- PdCoO₂(01−12) (delafossite type)–Rh(001) interface: r2SCAN+rVV10 interfacial cleavage energy 2.87 J m⁻², adhesion energy W_ad (capped at twice the metal's surface energy) 2.87 J m⁻², wetting angle 94 deg, interface spacing 1.76 angstrom
- C49 ZrSi₂(010)/orthorhombic OsAs₂(010) interface: r2SCAN+rVV10 with HSE06 band edges (remark: this method failed a lab check: a barrier's change between two metals on one substrate) n-SBH 0.22 eV, p-SBH 1.04 eV
- orthorhombic LaRh(010)/vacancy-ordered double perovskite Cs₂ZrCl₆(110) interface: r2SCAN+rVV10 (remark: this method failed a lab check: work of separation) work of separation (WoS) 0.38 J m⁻²
- rhombohedral KHoS₂(0001)/orthorhombic Ta₃N₅(001) interface: r2SCAN+rVV10 work of separation (WoS) 0.70 J m⁻², minimum interfacial distance 2.64 angstrom, dipole-induced potential shift at the interface -2.95 eV
- tetragonal CoPt(001)/orthorhombic GeAsSe(001) interface: r2SCAN+rVV10 with HSE06 band edges (remark: this method failed a lab check: a barrier's change between two metals on one substrate) n-SBH 1.30 eV, p-SBH 0.97 eV
- junction between AlAs₀.₅P₀.₅ and Al₀.₃₁₂₅Ga₀.₆₈₇₅P₀.₇₅Sb₀.₂₅, (001) orientation, at the in-plane lattice constant of GaP: HSE06+SOC barrier height for electrons going from the first layer to the second layer 0.258 eV, barrier height for holes going from the first layer to the second layer -0.869 eV, calculated band gap E_g of the first layer 1.852 eV, calculated band gap E_g of the second layer 1.241 eV
- hexagonal TaSi₂(10-10)/cubic Cu₃TaSe₄(110) interface: r2SCAN+rVV10 minimum interfacial distance 2.33 angstrom, dipole-induced potential shift at the interface -1.11 eV
- amorphous SiO₂/predominantly crystalline HfO₂ with an oxide layer of 75% tantalum and 25% cesium: r²SCAN (remark: a learned potential made the glass) Vth change -0.837 V, thickness added by the inserted layer 3.446 angstrom, energy per cation relative to the crystalline oxide -0.528 eV
- FeB₄ contact to Ga₂AsP(001): r²SCAN specific interfacial energy 1.90 J m⁻²
- F as an interstitial at the interface of SiO2 on Si(001), model with a dimer, 1.69×10¹⁴ per cm²: r²SCAN (remark: a lone dopant may differ; an idealized interface; this method failed its lab check) energy change on moving the impurity from bulk silicon to the interface -1.96 eV, dopant-induced potential step at the SiO₂/Si interface (positive when SiO₂ bands rise relative to Si) -0.12 eV
- InSe on MoSeTe: r2SCAN+rVV10 with HSE06 band edges barrier height for electrons going from the bottom layer to the top layer -0.618 eV
- P-6m2 WN(0001) on P213 PdGa(100): r2SCAN+rVV10 work of separation (WoS) 3.89 J m⁻², minimum interfacial distance 2.53 angstrom, work function of the film minus that of the substrate 0.73 eV
- SiO₂(001) (α-cristobalite structure)–Os(0001) interface: r2SCAN+rVV10 interface spacing 1.92 angstrom
- β-Al0.25In0.25Ga1.5O3/β-In0.25Ga1.75O3 on β-In0.25Ga1.75O3(−201): a dielectric-dependent hybrid+SOC barrier height for electrons going from the first layer to the second layer -0.145 eV, calculated band gap E_g of the first layer 4.881 eV, calculated band gap E_g of the second layer 4.757 eV
- hexagonal SrAg₅(10-10)/orthorhombic PdSe₂(001) interface: r2SCAN+rVV10 with HSE06 band edges (remark: this method failed a lab check: a barrier's change between two metals on one substrate) p-SBH 0.31 eV
- copper interstitial at the interface between InAs and the GaSb(001) substrate, at a coverage of 1.33 × 10¹⁴ atoms cm⁻²: HSE bulk-to-interface segregation energy ΔE_seg (GaSb bulk reference) -0.14 eV, bulk-to-interface segregation energy ΔE_seg (InAs bulk reference) 0.00 eV, partition energy E_part (in InAs − in GaSb) -0.14 eV
- YIn contact to O-terminated diamond(001): r²SCAN specific interfacial energy -7.10 J m⁻²
- Y₂SiO₅(001) (X2 oxyorthosilicate type)–In(101) interface: r2SCAN+rVV10 with HSE06 band edges n-SBH 2.61 eV
- TiN(110) (rock salt type)–Ga(010) interface: r2SCAN+rVV10 interfacial cleavage energy 2.36 J m⁻², adhesion energy W_ad (capped at twice the metal's surface energy) 2.36 J m⁻², interface spacing 2.08 angstrom
- chalcopyrite AgGaTe₂(110) with a tetragonal CdZnTe₂(112) [zincblende (110)] overlayer, coincidence cell 2: r2SCAN+rVV10 with dielectric-dependent hybrid r2SCAN band edges (remark: not checked against measurements) barrier height for holes going from the film to the substrate -0.30 eV, barrier height for electrons going from the substrate to the film 0.35 eV
- Pnma IrGe(001) on Cm InGa3N4(010) [wurtzite (11-20)]: r2SCAN+rVV10 (remark: this method failed a lab check: work of separation) work of separation (WoS) 2.27 J m⁻²
- ZrAl₃ contact to diamond(001): r2SCAN with HSE06 band edges (remark: this method failed its lab check) n-SBH 4.19 eV, p-SBH 1.10 eV
- tetragonal Ta₄N₅(100)/tetragonal InGaSb₂(001) [zincblende (100)] interface: r2SCAN+rVV10 minimum interfacial distance 2.85 angstrom, dipole-induced potential shift at the interface -0.57 eV
- cubic TiC(100)/β-W(100) interface: r2SCAN+rVV10 work of separation (WoS) 4.32 J m⁻², minimum interfacial distance 2.17 angstrom, work function of the film minus that of the substrate -0.45 eV
- V-terminated V₃Si(111) (A15 type)–Cu(111) interface: r2SCAN+rVV10 interfacial cleavage energy 3.42 J m⁻², adhesion energy W_ad (capped at twice the metal's surface energy) 3.42 J m⁻², wetting angle 32 deg, interface spacing 1.90 angstrom
- Ni(111) on TiSi(001) (FeB structure): r2SCAN+rVV10 (remark: this method failed its lab check) interfacial cleavage energy 3.74 J m⁻², adhesion energy W_ad (capped at twice the metal's surface energy) 3.74 J m⁻², wetting angle 59 deg
- trigonal Ta₂C(10-10)/rhombohedral Ga₂O₃(10-11) interface: r2SCAN+rVV10 minimum interfacial distance 1.96 angstrom, dipole-induced potential shift at the interface -0.46 eV
- ScAg₄ contact to 6H-SiC(0001): r2SCAN with HSE06 band edges (remark: this method failed its lab check) n-SBH 0.96 eV, p-SBH 1.95 eV
- Pt₃Pb contact to β-Ga₂O₃(001): r2SCAN with HSE06 band edges (remark: this method failed its lab check) n-SBH 1.35 eV, p-SBH 2.83 eV
- tetragonal Mo₅Si₃(101)/palmierite-type Ba₃P₂O₈(0001) interface: r2SCAN+rVV10 with HSE06 band edges (remark: this method failed a lab check: a barrier's change between two metals on one substrate) n-SBH 2.97 eV, p-SBH 4.09 eV
- junction between MgS₀.₃₁₂₅Se₀.₅₆₂₅Te₀.₁₂₅ and InP, (110) orientation, at the in-plane lattice constant of InP: HSE06+SOC (remark: this method failed a lab check: barrier for electrons) barrier height for electrons going from the first layer to the second layer -0.745 eV
- single-layer PdSe₂ supported on Ti₂CCl₂: r2SCAN+rVV10 with HSE06 band edges (remark: this method failed a lab check: a barrier's change between two contacts, against spectra) n-SBH 0.988 eV, p-SBH 1.257 eV